Cs₃Li₂UBr₉ in P3̄m1; r2SCAN+U; average volume per atom 35 Å³ per atom
SrPd₄Ga₆ in P6̄m2; DFT-r2SCAN; interband part of Im ε(ω) at a photon energy of 3 eV 8.2; interband part of Im ε(ω) at a photon energy of 5 eV 6.5
Sr₂InBiN in P4/mmm; r2SCAN+rVV10; principal EFG component Vzz at the Sr site -13.9 ×10²¹ V/m²; η of the EFG at Sr 0.02; Sr quadrupolar coupling constant CQ (absolute value) 103 MHz; frequency of the uppermost Sr NQR line 17.1 MHz; principal EFG component Vzz at the In site -18.6 ×10²¹ V/m²; η of the EFG at In 0.00
La₃RhAu in Cmcm; DFT-r2SCAN (remark: elastically unstable); ρ 7.91 g/cm³